formula  case  method  remark  lower limit of log10(uptake rate on TiN(100) / uptake rate on Si3N4) at 150 °C  lower limit of log10(uptake rate on TiN(100) / uptake rate on Si3N4) at 250 °C  log10(r_TiN(100)/r_Si3N4) upper bound (150 °C)  log10(r_TiN(100)/r_Si3N4) upper bound (250 °C)
clean TiN(100) slab versus an a-Si3N4 slab with mixed termination (4.3 NH2 + 4.3 NH per nm²)  initial uptake of bis(ethylcyclopentadienyl)ruthenium after the inhibitor N,N-dimethylaniline (100 Pa; a layer with a one-molecule gap in each cell wherever it stays), gas-phase precursor at a pressure of 10 Pa  transition-state theory on r²SCAN+rVV10 (no better than guessing on published processes)  this method missed its lab check on sticking probabilities; first steps on ideal surfaces, not a film's selectivity; one patch of a glass that a learned potential made; the limits are for a further step that takes 1 s or no time; the slab has a lower form; this approach missed its lab check on selectivity  16.6  13.5  21.8  17.7